Computed values

* interstitial C near the interface of SiO2 on 4H-SiC(11-20), 0.9 Å into the amorphous SiO2 from interface 1, bonded to 1 C + 2 Si at charge +2, bonded to 1 C + 2 Si at charge -2: HISS (remark: one site in one model; shallow levels aren't counted; includes a wider rearrangement of the stack; the defect moves or rebonds away from this site; its depth differs with its charge) stable charge with the Fermi level at the VBM of 4H-SiC 2 e, stable charge with the Fermi level at the CBM of 4H-SiC -2 e